Computed values

Crystal & Theory & Remark & Result \\
\hline
the gas-phase addition MoO2Br2 + SiH4 → MoO(SiH3)(OH)Br2 & r2SCAN-D4//ωB97X-D3(BJ) & not checked against measurements & activation enthalpy at 298 K (from separated reactants, singlet path) 167.4 kJ/mol \\
gas-phase reaction Zr(MeCp)(OiPr)3 → Zr(MeCp)H(OiPr)2 + Me2CO & PBE0-D3(BJ)//ωB97M-V & not checked against measurements; the saddle lies below the separated products & activation enthalpy at 298 K (one step) 189.9 kJ/mol \\
the gas-phase reaction Al(MeCp)I2 → AlHI2 + cyclo[C(CH2)CHCHCHCH] & ωB97M(2)//PBE0-D3(BJ) & the same calculation in ωB97M-V missed its lab check on main-group barriers; a bond opens before this saddle, over an unknown barrier & activation enthalpy at 298 K (one step) 212.6 kJ/mol \\
metathesis reaction SiCl(CH$_{3}$)$_{3}$ + AlH$_{3}$ → SiH(CH$_{3}$)$_{3}$ + AlH$_{2}$Cl in the gas phase & PW6B95-D3(BJ)//ωB97X-D3(BJ) & not checked against measurements & activation enthalpy at 298 K (from separated reactants, singlet path) 1.3 kJ/mol \\